Computed values

monoclinic HfO2 (P21/c), vacancy of O next to a vacancy of O, in its lowest form at each charge by DFT-HSE06 (remark: the pair may not be bound; the supercell may bias an open shell's anisotropy; its two charges lie on unlike sites or axes; not checked against measurements) -> thermodynamic transition level ε(+4/+3) relative to the valence band maximum at a hydrostatic volumetric strain of -1.5% 3.042 eV, thermodynamic transition level ε(+4/+3) relative to the valence band maximum at a hydrostatic volumetric strain of +1.5% 3.309 eV, (+4/+3) charge transition level above the VBM at -2% biaxial strain in the (001) plane 3.233 eV, (+4/+3) charge transition level above the VBM at +2% biaxial strain in the (001) plane 3.287 eV, (+4/+3) charge transition level above the VBM at -1% strain under uniaxial stress along [100] 3.140 eV, (+4/+3) charge transition level above the VBM at +1% strain under uniaxial stress along [100] 3.196 eV
diamond cubic Si (Fd-3m, no. 227), interstitial vanadium, in its lowest form at each charge by DFT-HSE06 (remark: the spin is unsure; a doubtful electronic state) -> thermodynamic transition level ε(+1/0) relative to the valence band maximum at a hydrostatic volumetric strain of -1.5% 0.950 eV, thermodynamic transition level ε(+1/0) relative to the valence band maximum at a hydrostatic volumetric strain of +1.5% 1.005 eV, (+1/0) charge transition level above the VBM at -2% biaxial strain in the (001) plane 0.820 eV, (+1/0) charge transition level above the VBM at -1% strain under uniaxial stress along [110] 0.893 eV, (+1/0) charge transition level above the VBM at +1% strain under uniaxial stress along [110] 0.945 eV